fluorine interstitial defect in amorphous In-Ga-Zn oxide of metal composition In:Ga:Zn = 3:2:1 (at a site where it rests at charge -1 as a fluoride ion, with F bonded to In at 2.16 Å, In at 2.26 Å, Fermi level at the conduction band minimum, against ½F2) was studied in DD-PBE0 (remark: a learned potential made the glass; not checked against measurements; one site in one model), where its energy of formation for charge state -1 equals -3.58 eV.
An In atom (bonded to 5 O at 2.06 to 2.24 Å) in a-InGaZnO (In:Ga:Zn = 3:1:1) (defect-free, quenched sample 5) was studied in HSE06 on r²SCAN geometries (remark: such values missed their lab check, which had only other elements; a learned potential made the glass), where its C_Q (e²qQ/h) of ¹¹⁵In equals -187 MHz.
Within PBEsol on r²SCAN geometries, the recoil ejection of H from the surface of initially bare W(110), then modified (added H: 1.2 per nm²) (kick along the outward normal to the H atom, which has 3 H-W bonds to the surface and is outermost, 0.85 nm² cell at 0 K) (remark: the same calculation in r2SCAN missed its lab check on differences between elements' cohesive energies) is found to have an unrelaxed binding energy of H (cost of removal as a neutral atom, all atoms fixed) of 3.22 eV.
Cleavage along a (100) plane doped with In at Cu sites in cubic copper (space group Fm3̄m) (3.92 In per nm² or 1 per 4 primitive cells of the plane, neutral cell, cut between atomic planes 1.79 Å apart) was studied in DFT (r2SCAN), where its unrelaxed E_sep (opening δ = 0.25 Å) equals 0.231 J m⁻², its unrelaxed E_sep (opening δ = 0.45 Å) equals 0.591 J m⁻², its unrelaxed E_sep (opening δ = 0.55 Å) equals 0.788 J m⁻², its unrelaxed E_sep (opening δ = 0.65 Å) equals 0.987 J m⁻², its unrelaxed E_sep (opening δ = 0.9 Å) equals 1.450 J m⁻² and its unrelaxed E_sep (opening δ = 1.4 Å) equals 2.133 J m⁻².
Within r²SCAN+rVV10, the reaction S-S + CH3OH → S-OCH3 + H-S of one molecule with one S-S bond in GeS₂ (amorphous) (at one 2.05 Å bond picked as typical, with the attacked S bonded to 1 S and 1 Ge, and the leaving S to 1 S and 1 Ge at an angle of 93° to the bond) (remark: this method missed its lab check on reaction energies; a learned potential made the glass) is found to have a Gibbs free energy of reaction at 25 °C with each gas at 1 bar of 1.23 eV, a Gibbs free energy of reaction at 400 °C with each gas at 1 bar of 1.84 eV and a Gibbs free energy of reaction at 900 °C with each gas at 1 bar of 2.60 eV.
Te-substituted InSb (F-43m, 1.56% Te occupancy on the Sb site, 2.3×10²⁰ cm⁻³) (periodic array of neutral dopants, at the undoped r2SCAN+rVV10 lattice, no spin-orbit coupling) was studied in TASK on r²SCAN geometries (remark: not checked against measurements; the sampled k-points may miss some valleys), where its penetration of the Fermi level into the conduction band of the impurity-free host with as many electrons in a uniform positive background equals 0.898 eV.
An O atom (neighbours Ga at 1.86 Å (which has 4 O), Zn at 1.95 Å (4 O), Zn at 1.97 Å (4 O)) in amorphous In-Ga-Zn oxide (In:Ga:Zn = 2:2:1) (defect-free, quenched sample 5, 1 eV broadening, energy scale calibrated to ZnO's measured peak) was studied in r²SCAN with a full core hole (remark: not checked against measurements; a learned potential made the glass), where its cross section at the 1st of 2 maxima in the O K-edge NEXAFS spectrum equals 1.02 Mb and its O K-edge XAS peak cross-section (peak 2 of 2) equals 0.90 Mb.
Within DD-PBE0 on HSE06 geometries, a Sn-for-P substitution in zinc-blende gallium phosphide (charge +1, spin 1, about C3v symmetry) (remark: the ground state is unsure) is found to have a combined contribution of all gallium atoms to the net spin magnetisation of 0.58 electrons, a combined contribution of all phosphorus atoms to the net spin magnetisation of 0.91 electrons and a combined contribution of all tin atoms to the net spin magnetisation of 0.50 electrons.
Within PBEsol on HSE06 geometries, a N-for-O substitution neighboring a Zn-for-Al substitution in α-alumina (charge 0, spin 1, about C1 symmetry, nucleus: Al with 5 O at 1.84 to 1.96 Å and 1 N at 1.94 Å, 1.94 Å from the atom with the most spin) (remark: the isotropic part lacks core polarization) is found to have a ²⁷Al Fermi contact coupling A_iso of -11.6 MHz and an axial part b of the aluminum-27 hyperfine interaction (A∥ = A_iso + 2b) of 2.08 MHz.
Within RPBE on rescaled r²SCAN geometries, an excess carbon atom in a-Ta₅₀Si₂₀N₃₀ (in one cell, at the most stable site, with nearby atoms Ta 2.16, Ta 2.19, Ta 2.21, Ta 2.21, Ta 2.26, Ta 2.76 Å away, without zero-point energy) (remark: not checked against measurements; a cell of the glass isn't fully settled; a most stable site has a host atom moved to another place, and a lower one may have been missed; a learned potential made the glass) is found to have a lowest-energy-site solution energy per atom vs. diamond of -0.52 eV.
Within r²SCAN on r²SCAN+rVV10 geometries, a C atom (in CH3O; bonded to 3 H and O) of reacted MeOH (split into CH3O (on Y) and H (on O)) on clean Y₂O₃(111) (bixbyite, space group Ia-3) (coverage 0.52 per nm²) (remark: other products may be lower) is found to have a C Bader charge (ground state) of 0.57 e, a QTAIM charge of C in the presence of the core hole, including the hole's charge of -0.57 e and a Bader electron gain ΔN of the adsorbate in response to core ionization (overestimates the transferred charge) of 0.16.
Within ωB97M-V/SMD//B3LYP-D4, the SiO₂ model cluster Si(OH)₃-OSi(OH)₃ at the first transition state of its silicon–oxygen bond cleavage by H₃PO₄ in aqueous medium (1 further explicit water, etchant at 1 mol/L, associative path; at this point: Si-O forms and H transfer) is found to have a WBI of the Si–O bond to the leaving group of 0.68, a q_IAO(central Si) of 1.91 e, an IAO charge on the leaving O of -1.02 e and a WBI of the forming Si–O bond of 0.26.
Within DFT (PBEsol), Sn diffusion in bulk bcc Mo (remark: the same calculation in r2SCAN missed its lab check) is found to have a vacancy-mediated migration barrier of substitutional Sn on Mo sites, as an Sn–vacancy pair of 1.65 eV.
N on C's site next to Si on C's site in C (space group Fd-3m) (charge 0, spin 1/2, about Cs symmetry, nucleus: C with 4 C at 1.53 to 1.55 Å, 2.34 Å from the atom with the most spin, mean of 2 alike) was studied in r²SCAN on HSE06 geometries (remark: in a test radical the isotropic part was over 25% off the all-electron value), where its ¹³C Fermi contact term a equals 41.3 MHz and its b(¹³C) (where A∥ = a + 2b) equals 3.39 MHz.
a single Ni adatom at a close-packed step of Ag(100) was studied in DFT (PBEsol) (remark: the adatom is metastable, as it's lower once it enters or rearranges the surface; functionals disagree on its spin), where its step attachment energy at the ascending step edge, relative to the terrace (negative if bound to the step) equals -0.382 eV.
Within r²SCAN on HSE06 geometries, a La-for-Hf substitution neighboring Li in an interstitial position in m-hafnium oxide (charge +1, spin 1/2, about C1 symmetry, nucleus: Hf with 7 O at 2.03 to 2.73 Å and 1 Li at 2.58 Å, 2.73 Å from the atom with the most spin) (remark: the isotropic part lacks core polarization) is found to have a ¹⁷⁷Hf Fermi contact hyperfine interaction of -11.8 MHz and a dipolar ¹⁷⁷Hf hyperfine coupling constant T (A∥ = a_iso + 2T) of -0.31 MHz.
Within hybrid DFT (HSE06), a Ba-for-Zn substitution in orthorhombic MgZnO₂ (space group Pmc2₁) (an ordered alloy) is found to have a shortest Ba–O separation, defect charge +1 of 2.39 Å, a barium displacement from the lattice site in the +1 charge state of 0.24 Å, a shortest Ba–O separation, defect charge 0 of 2.41 Å and a barium displacement from the lattice site in the 0 charge state of 0.04 Å.
Within r²SCAN+rVV10//rev-vdW-DF2, solid Ir(C5Me5)(cod) (molecular crystal, space group P21/c, 4 formula units per primitive cell, hypothetical packing copied from the Co analogue) (remark: the same calculation in rev-vdW-DF2 missed its lab check on differences between like compounds) is found to have an enthalpy of sublimation at 298 K of 112.7 kJ/mol.
gaseous Hf(NMe2)3(OAc)⁻ (doublet, anion of: (acetato)tris(dimethylamido)hafnium) was studied in ωB97X-D3(BJ) (remark: the ion is at best metastable), where its largest angle subtended at Hf by N and O equals 151 degrees and its ∠O–Hf–O equals 65 degrees.
Fe diffusion by exchange with a vacancy in cubic ruthenium monosilicide (space group Pm3̄m) (on Ru's site, paired with a vacancy of Ru) was studied in RPBE on r²SCAN geometries (remark: not checked against measurements; an upper bound; activation energies built on it missed their lab check), where its 3D migration barrier equals 3.56 eV and its highest saddle-point energy for solute jumps, relative to the most stable solute–vacancy pair equals 2.97 eV.
the gas-phase ligand-exchange reaction WO(C₂H₅)F₃ + Zn(C₂H₅)₂ → WO(C₂H₅)₂F₂ + Zn(C₂H₅)F was studied in CCSD(T)//ωB97X-D3(BJ) (remark: not checked against measurements), where its reaction enthalpy ΔHr (298 K) equals 26.0 kJ/mol.
An ordered monolayer of the thiol C12H23F3S (R-SH → RS* + ½ H2, R = 12,12,12-trifluorododecyl) on bare Al(111) surface (4.84 molecules per nm², 1 per cell) was studied in rev-vdW-DF2 (remark: this kind of calculation missed its lab check; such changes were mostly too negative; a thicker slab binds a little more weakly), where its ΔΦ equals 0.61 eV.
Within RPBE//rev-vdW-DF2, the reaction Ru(chd)(CO)3* + O* → Ru(CO)3* + cyclo[CH(O)CH2CH2CHCHCH]* on Ru(10-15) (chd: 1,3-cyclohexadiene) (remark: this method puts whole depositions too far uphill) is found to have a surface reaction energy ΔE, each adsorbate in its own cell of 0.22 eV.
An O atom (bonded to 2 In and 1 Ga; 3.96 Å from the defect) at two interstitial H from a split H2 (charge 0; as one H on metal and a hydroxyl; the metals nearest to either H are In at 1.8 Å, Ga at 2.6 Å, In at 2.7 Å, In at 2.7 Å and In at 2.8 Å) in amorphous In-Ga oxide (In:Ga = 2:1) was studied in LAK on r²SCAN geometries (remark: such values missed their lab check; a learned potential made the glass), where its oxygen-17 quadrupolar coupling C_Q equals 5.45 MHz.
Within DFT (r2SCAN), Fe diffusion by exchange with a vacancy in cubic rhodium aluminide (space group Pm3̄m) (on Al's site, paired with a vacancy of Al) is found to have a Bader charge on Fe at the saddle point of 0.76 e, a m_Fe at the TS of 3.44 μ_B, a transition-state relaxation volume of 1.5 Å³ and a d_min(Fe-Rh) at the TS of 2.34 Å.
C atom adsorbed on Ir(111) at a N precoverage of 5.8 nm⁻² (1.03 nm² cell) was studied in rev-vdW-DF2 (remark: this method missed its lab check on clean surfaces), where its formation energy referenced to gas-phase CH₄ and H₂ equals 2.46 eV and its coverage-induced change in adsorption energy from the clean surface (positive if weaker) equals 1.08 eV.
O interstitial in amorphous Ga-Zn-O (Ga:Zn = 5:1) (at a site where it rests at charge 0 as a peroxide ion, with O bonded to Ga at 1.89 Å, and O bonded to Ga at 1.93 Å, Ga at 1.96 Å) was studied in DFT (r2SCAN) (remark: a learned potential made the glass; not checked against measurements, and a related check on crystals missed; the RPA puts such levels lower in energy; one site in one model), where its E_CBM - E(2-/0) equals 1.28 eV.
O interstitial defect in the vicinity of the monoclinic HfO₂(001)/a-SiO₂ interface (0.3 Å into the monoclinic HfO2 from interface 2, bonded to 2 O at charge +2, bonded to 2 Hf + 1 Si at charge -2, Fermi level at the VBM of monoclinic HfO2, against O2 molecules) was studied in DFT (r2SCAN) (remark: one site in one model; not checked against measurements), where its formation energy for a defect charge of +2 equals -0.09 eV, its formation energy for a defect charge of 0 equals 0.79 eV, its formation energy for a defect charge of -1 equals 2.61 eV and its formation energy for a defect charge of -2 equals 4.16 eV.
Within DFT (r2SCAN), a Ge-for-C substitution in hexagonal molybdenum monocarbide (space group P6̄m2) is found to have a net Bader charge of germanium of -0.31 e, an atomic magnetic moment of germanium of 0 μ_B, a V_rel of 11.7 Å³, a shortest germanium-molybdenum distance of 2.34 Å and a shortest germanium-carbon distance of 2.83 Å.
C on Si's site near the interface of nitrided SiO2 on 4H-SiC(11-20) (0.9 Å into the 4H-SiC from interface 1, at a site bonded to 1 C + 2 N + 1 O) was studied in hybrid DFT (HSE06) (remark: one site in one model), where its total spin moment in charge state +1 equals 1 μ_B, its nearest-neighbor distance of the C atom, to O, charge state +1 equals 1.329 Å, its intrinsic atomic orbital charge, C atom, q = +1 equals 0.56 e and its largest atomic Hirshfeld spin population, on C, charge state +1 equals 0.56 μ_B.
Within TASK, an O vacancy near the interface of Hf₀.₅Zr₀.₅O₂ on SiO₂ on Si(001) (1.0 Å into the amorphous SiO2 from interface 4, the lower (001) face of Si against SiO2, at a site bonded to 2 Si) (remark: one site in one model; a metastable level in HSE06; not converged with the cell's size; the same calculation in HSE06 missed its lab check) is found to have a +2/+1 trap level above the silicon valence band edge of 0.40 eV.
The reaction H2O(g) → O(surface) + H2(g) on dimerized Ge(100)-(2×1) surface with one Cl per dimer atom, after 12.5 O/nm² are adsorbed (1.28 nm² cell) was studied in RPBE//r²SCAN+rVV10 (remark: r2SCAN+rVV10 missed its lab check on metals; a rebuilt layer, which a real surface needn't reach), where its mean energy change of the reaction on going from zero to this coverage equals 0.31 eV.